Compound  System  Method  Remark  Result
amorphous multicomponent oxide with In, Ga and Zn cations in a mole ratio of 1:4:1  O atom (neighbours Ga at 1.84 Å (which has 4 O), Ga at 1.85 Å (4 O), Ga at 1.87 Å (4 O)), defect-free quenched configuration #3, spectral broadening 1 eV, measured ZnO peak used as the energy calibration standard  r2SCAN with half a core hole  such values missed their lab check; a learned potential made the glass  photon energy at which the O K-edge absorption cross section first reaches 0.25 Mb 533.75 eV; O K-edge XAS intensity-weighted average energy (IWAE, 528–548 eV) 539.67 eV; oxygen K-edge absorption peak energy (1st of 3 peaks) 536.7 eV; hν at the 2nd of 3 O K-edge absorption maxima 538.9 eV; O K-edge absorption peak energy (3rd of 3 peaks) 547.1 eV
PH3 adsorbed on zinc-blende ZnS(110), with one H2S for each top Zn, a third of them split into SH and H  coverage 0.82 per nm², intact  r2SCAN+rVV10  -  q<sub>ads</sub> (Bader, net) 0.01 e; ΔE<sub>vac</sub> on adsorption -0.16 eV
In<sub>2</sub>O<sub>3</sub> with an amorphous structure  In atom (with a share of the trapped electrons; neighbours O at 2.12, 2.19, 2.26, 2.36 and 2.52 Å; nearest metal In at 3.26 Å; 2.86 Å from the defect) at interstitial H (charge -1; as a hydroxyl; nearest metals In at 2.5 Å, In at 2.7 Å, In at 2.9 Å, In at 2.9 Å and In at 3.1 Å)  DFT-r2SCAN  not checked against measurements; a learned potential made the glass; the structure isn't a minimum in HSE06; it may ionize in a larger cell; metals trap two of the electrons, and in HSE06 such forms are almost never as stable as charge +1; without the cell's charged background, about 0.2 eV higher per unit of positive charge; with the core hole its sign may differ  In 1s binding energy shift in the initial-state approximation, relative to the In mean in the pristine film 0.14 eV; initial-state chemical shift of the In 1s XPS binding energy from the same atom's defect-free value 0.38 eV
Al<sub>2</sub>O<sub>3</sub>/Al<sub>0.25</sub>Ga<sub>0.75</sub>N(0001)  Ga atom (bonded to 3 N at 1.93 to 1.95 Å and 1 O at 1.94 Å; bonded to the added O; 1.6 Å into the Al0.25Ga0.75N from the interface at the N face (000-1) of Al0.25Ga0.75N) at an N dangling bond (backed by two Ga and one Al) with O in place of the N (charge 0; 1.2 Å into the Al0.25Ga0.75N from the interface at the N face (000-1) of Al0.25Ga0.75N) in a stack  r2SCAN ΔSCF on HSE06 geometries  atoms' shifts narrowly missed their lab check; one small model of the interface; the glass has partly ordered  Ga 2p CLS vs. the same atom with the defect absent 0.24 eV
AlCl₃* → AlCl₂* + Cl* on Al/Ni-terminated NiAl(110) with 1.2 iPr-dad per nm²  1.64 nm² cell, iPr-dad: 1,4-diisopropyl-1,4-diazabutadiene  RPBE//rev-vdW-DF2  the clean surface's cell may differ in width  difference in gas-referenced transition-state energy between the covered and clean surfaces (covered − clean) 0.01 eV
single Sb_Si substitutional defect in the first atomic layer of tetragonal MoSi<sub>2</sub>(110) with mixed Mo/Si termination  Sb shifts off the site during geometry optimization  RPBE on rescaled rev-vdW-DF2 geometries  the same calculation in rev-vdW-DF2 missed its lab check on pure metals  substitution energy E<sub>sub</sub> with SbH<sub>3</sub> gas minus 3/2 H<sub>2</sub> as the Sb reservoir and solid Si as the Si reservoir -1.14 eV; energy of the impurity at this site relative to the same kind of site 4.5 Å deep (negative means more stable here) -2.31 eV
loss of one H from SiH<sub>3</sub>OC(CF<sub>3</sub>)(CHC(CF<sub>3</sub>)(O))* to form SiH<sub>2</sub>OC(CF<sub>3</sub>)(CHC(CF<sub>3</sub>)(O))* and H* on rhodium (100)  -  optB88-vdW//rev-vdW-DF2  the same calculation in rev-vdW-DF2 missed its lab check; it probably has a faster way to split; the saddle is mainly another motion than the bond's breaking  activation energy from the adsorbed reactant 0.17 eV; transition-state energy relative to the gas-phase reactant -2.62 eV
a stack of α-In2Se3-type Ga2Se3 (fourfold side down), α-In2Se3-type Ga2Se3 (fourfold side up) and α-In2Se3-type Ga2Se3 (fourfold side up) (bottom to top) in AbBcA BaCcB CbAaC stacking  sites lettered from the bottom, anions in capitals  rev-vdW-DF2  not checked against measurements; rough, as the gap is nearly or fully closed; sensitive to the choice of valence shells  interlayer binding energy per interface 17.02 meV/Å^2